Crystal & Symmetry & Functional & Remark & Result \\
\hline
GdPd2Si & Pnma & r2SCAN & - & gadolinium electric field gradient (V$_{zz}$) 9.12 ×10²¹ V/m²; gadolinium electric field gradient (EFG) asymmetry parameter 0.56; modulus of the gadolinium nuclear quadrupole coupling e²Qq/h 280 MHz; highest Gd NQR frequency 147 MHz; palladium electric field gradient (V$_{zz}$) -6.70 ×10²¹ V/m²; palladium electric field gradient (EFG) asymmetry parameter 0.76 \\
Al$_{3}$C$_{3}$Mo$_{4}$Sc$_{2}$ i-MAX phase & - & r2SCAN & - & E$_{form}$ -0.46 eV/atom \\
triclinic Cl$_{6}$SnTl$_{2}$Zn & P1 & r2SCAN+rVV10 & - & electron effective mass 0.84 mₑ \\
monoclinic F$_{5}$SbZn & C2/c & r2SCAN & - & shear modulus 15.8 GPa; Young's modulus 42.0 GPa; Poisson ratio (ν) 0.33; mass density 4.58 g/cm^3; bulk modulus −V(∂P/∂V) 36.3 GPa; A^U 11 \\
trigonal MgNiO$_{9}$Ti$_{3}$Zn & P3 & r2SCAN+U & - & electron effective mass 9.30 mₑ \\
rhombohedral C$_{2}$NaO$_{6}$Rb$_{2}$ & R$\bar{3}$m & r2SCAN & - & modulus of the oxygen nuclear quadrupole coupling e²Qq/h 6.02 MHz; highest O NQR frequency 1.77 MHz \\
monoclinic MnO$_{5}$Ti$_{2}$ & C2/c & HSE06 & - & computed lowest direct bandgap 2.66 eV \\
trigonal ordered Hf$_{0.75}$Zr$_{0.25}$V$_{2}$ & P3m1 & r2SCAN & elastically unstable & mass density 8.56 g/cm^3 \\
NpCo2 & R3m & r2SCAN & - & average QTAIM atomic volume of Np 18.8 Å3; average QTAIM atomic volume of Co 12.9 Å3 \\
monoclinic Ca$_{2}$Li$_{3}$Se$_{6}$Ta & C2/m & r2SCAN shifted to the HSE06 gap & - & refractive index in the long-wavelength limit 2.70; clamped-ion dielectric permittivity ε(∞) 7.27; refractive index at 589 nm 3.55; long-wavelength refractive-index anisotropy 0.049; refractive-index anisotropy at 589 nm 0.395; photon energy hν at the 1 per micron onset of direct absorption 1.89 eV \\
Na5Ce3Te8 & R-3m & r2SCAN+rVV10 & - & atomic volume 32.3 A^3/atom \\
monoclinic ordered Cs$_{0.5}$Rb$_{1.5}$CdPb & Pm & r2SCAN & - & atomic volume 44.4 A^3/atom \\
ScSb & P63/mmc & r2SCAN+rVV10 & - & first-neighbor distance r(Sc–Sb) 2.95 angstrom \\
orthorhombic Ba$_{4}$MnO$_{8}$Ru & Cmmm & r2SCAN+U & - & m*$_{DOS}$ (electrons) 1.1 mₑ; 300 K effective density of conduction-band states N$_{C}$ 3e+19 cm⁻³; energy offset of the next same-spin conduction band 0.17 eV; m$_{h}$* 0.59 mₑ; hole density-of-states effective mass 1.8 mₑ; valence band effective density of states N$_{v}$ at 300 K 6.2e+19 cm⁻³ \\
orthorhombic EuHgKSe$_{3}$ & Cmcm & HSE06 & - & computed lowest direct bandgap 0.59 eV \\
Bi2NiInO6 & Pc & r2SCAN+U & - & elastic stiffness C46 -1.7 GPa \\